First-principles data

## Mo1 S3 Se3 W2, 2D form, +1.2% in-plane uniaxial strain perpendicular to the shortest lattice vector
DFT (PBEsol) results
remark: doubtful
VBM depth below vacuum: 5.37 eV

## S1 Se1 Zr1, 2D form
HSEsol results
remark: doubtful
VBM depth below vacuum: 7.09 eV

## In3GaTe2Se2, sheet, +2% uniaxial strain in its plane, at right angles to a shortest lattice vector, other dimensions held
DFT (PBEsol) results
VBM depth below vacuum: 5.63 eV

## Sn2S3Se, sheet
DFT (PBE) results
remark: doubtful
VBM depth below vacuum: 6.30 eV

## molybdenum dioxide, 2D form, both in-plane lattice constants changed by +4%
HSE06 hybrid DFT results
VBM depth below vacuum: 7.02 eV

## Sb2 Se2 Te1, 2D form
DFT (PBEsol) results
remark: doubtful
VBM depth below vacuum: 5.44 eV

## WMoS4, sheet
DFT (PBE) results
VBM depth below vacuum: 5.82 eV

## BN, sheet
r²SCAN+D3(BJ) results
VBM depth below vacuum: 6.03 eV

## tungsten diselenide, 2D form
HSE06 hybrid DFT results
VBM depth below vacuum: 5.49 eV

## Sb2 Se1 Te2, 2D form, both in-plane lattice constants changed by -0.8%
DFT-LDA results
remark: doubtful
VBM depth below vacuum: 5.00 eV

## S1 Se3 Zr2, 2D form, in the Sn2SSe3 lattice
DFT-LDA results
remark: doubtful
VBM depth below vacuum: 5.92 eV

## Mo2S3Se, sheet
rSCAN results
remark: doubtful
VBM depth below vacuum: 6.26 eV

## SnPtS2Se2, sheet, +1% uniaxial strain in its plane, at right angles to a shortest lattice vector
PBE0@PBE results
remark: doubtful
VBM depth below vacuum: 6.35 eV

## germanium monosulfide, 2D form, in the GeSe lattice
vdW-DF-C09 results
VBM depth below vacuum: 5.27 eV

## W2SeTe3, sheet, +0.75% uniaxial strain in its plane, at right angles to a shortest lattice vector
DFT (PBE) results
remark: doubtful
VBM depth below vacuum: 4.64 eV

## PbBi2Se4, sheet
SCAN results
VBM depth below vacuum: 6.13 eV